Simulation summary

HSE06+D3(BJ) gives silicon monotelluride (SiTe) (space group Cmc21) ((010) biaxial strain, ε = -2%) (remark: without LO-TO splitting) a top zone-centre optical mode of 560 cm⁻¹.

DFT (PBEsol) predicts that MoPdTi4 (space group P4/mmm) has a volume per atom of 15.6 A^3/atom.